Simulation summary

- pseudocubic Si₃P₄ (space group P-43m, cubic): r2SCAN meta-GGA electron effective mass 0.47 electron masses
- Ba₃ZnIr₂O₉ (space group P6₃/mmc, hexagonal): r2SCAN meta-GGA gap slope with pressure -8.4 meV/GPa, theoretical gap slope with log volume 1.04 eV, theoretical least direct gap slope with log volume 1.22 eV, log moment slope with log volume 0.57, hydrostatic bulk modulus 124 GPa
- TiVO₄ (space group Pm, monoclinic): r2SCAN+U elastic constant (C46) -1.5 GPa
- YPd₄Si (space group Cmmm, orthorhombic): r2SCAN meta-GGA states at the Fermi level per eV per atom of its element (Y 4d) 0.46, states at the Fermi level per eV per atom of its element (Pd 4d) 0.25, states at the Fermi level per eV per atom of its element (Si 3p) 0.57
- ordered Hf₀.₇₅Zr₀.₂₅Ir₃ (space group P4/mmm, tetragonal): r2SCAN meta-GGA wavelength (dip in reflectance) 460 nm, reflectance (dip in reflectance) 45 %
- TaMo₅ (space group C2/m, monoclinic): r2SCAN meta-GGA elastic constant (C44) 99.2 GPa, elastic constant (C55) 120 GPa, elastic constant (C66) 99.5 GPa, elastic constant (C15) 25.9 GPa, elastic constant (C25) -1.2 GPa, elastic constant (C35) -25.1 GPa
- ScPt2Si3 (space group C2/m): r2SCAN meta-GGA resistivity times mean free path along worst axis 53.7 ×10⁻¹⁶ Ω m²
- Sc2MgGaN (space group P4/mmm): r2SCAN meta-GGA bulk modulus 109 GPa
- AuAlS₂ (space group Ibam, orthorhombic): r2SCAN+rVV10 bulk modulus 32 GPa
- Ni4ZnB (space group Immm): r2SCAN meta-GGA unscreened plasma energy of free electrons 3.60 eV, least unscreened plasma energy over polarisations 3.21 eV, lowest plasmon 15.14 eV, plasmonic quality −ε1/ε2 at 633 nm 0.63, sunlight absorbed by an opaque piece 34 %, daylight through a 10 nm film 31 %
- LiCa₂HgF₈ (space group P-1, triclinic): r2SCAN meta-GGA magnetisation 0.073 T
- SiP₂O₇ (space group P2₁/c, monoclinic): r2SCAN meta-GGA formation energy -2.44 eV per atom
- HgGe₂I₄ (space group R-3m, rhombohedral): r2SCAN+rVV10 electron mass (in the ab plane) 0.25 m_e, electron mass (along c) 1.1 m_e
- Y₂Au₆Al (space group P-3m1, trigonal): r2SCAN meta-GGA width of hyperbolic range 0.00 eV, mean interband ε2 from 800 to 2500 nm 53
- Li₂Pd(SO₄)₂ (space group P-1, triclinic): r2SCAN meta-GGA volume 11.3 Å³ per atom
- Y₃Cu₂Al (space group P4/mmm, tetragonal): r2SCAN meta-GGA interband ε2 (3 eV) 11, interband ε2 (5 eV) 7.3